DFT results

Calculations on an ultrathin sheet of monoclinic PbGeAs2 in Cm, monoclinic (1-layer) with DFT-LDA (remark: doubtful: it includes the strain energy of another functional's geometry) yield a formation energy from the elements of 0.25 eV/atom.

Calculations on orthorhombic Ag3PS4 in Pmn21, orthorhombic with PBE+D3(BJ) (remark: doubtful: it includes the strain energy of another functional's geometry) yield a formation energy from the elements of -0.23 eV/atom.

Calculations on monoclinic ordered BiSbS1.5Te1.5 in Cm, monoclinic with DFT-LDA yield a formation energy from the elements of -0.21 eV/atom.

Calculations on orthorhombic W2CrMoO12 in Imm2, orthorhombic with vdW-DF-cx yield a formation energy from the elements of -2.02 eV/atom.